Calculated properties

Calculations on Ni5Rh4 (space group I4/mmm) with r²SCAN yield a heat of formation of 0.03 eV/atom.
With r2SCAN+rVV10, we obtain for CsCaBi (space group P4/nmm) a heat of formation of -0.93 eV/atom.
With r²SCAN, we obtain for Ru2NbAl (space group P4/mmm) a heat of formation of -0.65 eV/atom.
With r2SCAN+rVV10, we obtain for C14H18Fe (space group P-1) a heat of formation of -0.05 eV/atom.
With r²SCAN, we obtain for RuHg<sub>2</sub>Mg<sub>2</sub>O<sub>6</sub> (space group C2/m) a heat of formation of -1.51 eV/atom.
Calculations on VLi<sub>6</sub>O<sub>5</sub>Cl (space group F-43m) with r²SCAN yield a heat of formation of -2.32 eV/atom.
Calculations on PtNi<sub>8</sub>La<sub>2</sub>Ca (space group R-3m) with r²SCAN yield a heat of formation of -0.33 eV/atom.
Calculations on CrPt6Al (space group P4/mmm) with r²SCAN yield a heat of formation of -0.52 eV/atom.
With r2SCAN+rVV10, we obtain for Ba4LaSe5 (space group I4/mmm) a heat of formation of -2.33 eV/atom.
With r²SCAN, we obtain for YPO (space group Pnma) a heat of formation of -2.50 eV/atom.
With r2SCAN+rVV10, we obtain for CsInGa2Cl8 (space group P-3) a heat of formation of -1.56 eV/atom.
Calculations on Dy<sub>2</sub>KCl<sub>7</sub> (space group P2<sub>1</sub>/c) with r2SCAN+rVV10 yield a heat of formation of -2.66 eV/atom.
Calculations on Cd<sub>3</sub>V<sub>4</sub>P<sub>6</sub>O<sub>24</sub> (space group P-1) with r2SCAN+U yield a heat of formation of -2.43 eV/atom.
Calculations on Zn<sub>3</sub>Rh<sub>4</sub>Hf (space group R-3m) with r²SCAN yield a heat of formation of -0.69 eV/atom.
With r2SCAN+rVV10, we obtain for Y<sub>6</sub>Ge<sub>3</sub>TeSe<sub>2</sub> (space group C2/m) a heat of formation of -1.56 eV/atom.
Calculations on FeMnOTe (space group P2<sub>1</sub>/m) with r²SCAN yield a heat of formation of -0.95 eV/atom.
Calculations on Sn<sub>2</sub>Zr<sub>8</sub>Sb (space group C2/m) with r²SCAN yield a heat of formation of -0.41 eV/atom.
With r²SCAN, we obtain for PuTh<sub>2</sub>Na<sub>3</sub>N<sub>6</sub> (space group C2/m) a heat of formation of -1.03 eV/atom.
With r²SCAN, we obtain for MoCa<sub>3</sub>N<sub>3</sub> (space group P6<sub>3</sub>/m) a heat of formation of -1.00 eV/atom.
Calculations on VWMo6 (space group P4/mmm) with r²SCAN yield a heat of formation of -0.06 eV/atom.
Calculations on In<sub>6</sub>Zr<sub>5</sub>Y (space group Immm) with r²SCAN yield a heat of formation of -0.43 eV/atom.
Calculations on InRuNiMg (space group F-43m) with r²SCAN yield a heat of formation of -0.09 eV/atom.
Calculations on Tc<sub>2</sub>YbO<sub>8</sub> (space group P-3m1) with r2SCAN+rVV10 yield a heat of formation of -1.99 eV/atom.
With r²SCAN, we obtain for Cu<sub>2</sub>Na<sub>2</sub>F<sub>7</sub> (space group Imma) a heat of formation of -2.26 eV/atom.
Calculations on C<sub>5</sub>H<sub>6</sub>N<sub>2</sub> (space group P2<sub>1</sub>2<sub>1</sub>2<sub>1</sub>) with r2SCAN+rVV10 yield a heat of formation of -0.07 eV/atom.
With r²SCAN, we obtain for Tl2FePd3S6 (space group P-3m1) a heat of formation of -0.47 eV/atom.
With r2SCAN+rVV10, we obtain for K2U2NpS6 (space group C2/m) a heat of formation of -1.85 eV/atom.
With r²SCAN, we obtain for Hf2Pt9Sn (space group P4/mmm) a heat of formation of -0.91 eV/atom.
Calculations on C49 TiGe<sub>2</sub> with r²SCAN yield a heat of formation of -0.40 eV/atom.
With r²SCAN, we obtain for ZnPd<sub>4</sub>La<sub>2</sub>P<sub>3</sub> (space group P-4m2) a heat of formation of -1.02 eV/atom.
With r²SCAN, we obtain for Ni<sub>2</sub>Ca<sub>5</sub>As (space group I4/mcm) a heat of formation of -0.43 eV/atom.
Calculations on Cs<sub>2</sub>Mo<sub>3</sub>O<sub>12</sub>Te (space group P6<sub>3</sub>) with r²SCAN yield a heat of formation of -2.04 eV/atom.